Simulation summary

We ran DFT-HSE06 on CaBiVO₅ (No. 61) and found that its electronic contribution to the dielectric constant is 3.94, its optical refractive index is 1.99, its refractive index anisotropy (Δn) is 0.047, its normal-incidence reflectance below the band gap is 0.109 and its electronic part of the polarisability (αel) is 14.0 Å³ per formula unit.